DFT results

Within DFT (LDA), O1-NiO2 (uniaxial strain ε = -1.6% along [1-100]) (remark: doubtful: it relaxed to a cell whose proportions differ from the given one's by over 8%) is found to have a calculated band gap of 0.68 eV.

CsTlBa2Br6 (R3) was studied in PET-OMat-S (machine-learned potential), where its lowest optical phonon at the zone centre (negative if imaginary) equals 32.85 cm⁻¹.

Hf2ZrTiSi2 (Fmm2, orthorhombic) was studied in optB86b-vdW, where its density of states within about 0.2 eV of the Fermi level equals 0.489 states/eV per atom.

Within DFT-HSE06, Y2Si3Al3 (Pmmm) is found to have an energy of formation of -0.34 eV/atom.

IrCo2GeSi2 (P4mm, tetragonal) was studied in MS-PBEl, where its density of states within about 0.2 eV of the Fermi level equals 0.632 states/eV per atom.

In2O3 (C2/m, monoclinic) (lattice parameters set to Sc2O3 values) was studied in DD-RSH-CAM+SOC, where its calculated smallest direct gap equals 4.069 eV. Experimentally, unstrained In2O3 (cubic, Ia-3) has a band gap of 2.8 eV.

Ga3NP2 (Imm2, orthorhombic) was studied in r²SCAN+D3(BJ), where its calculated band gap equals 0.69 eV.

Within SCAN, CaPd3Au2 (P6/mmm, hexagonal) (remark: doubtful: it includes the strain energy of another functional's geometry) is found to have an energy of formation of -0.52 eV/atom.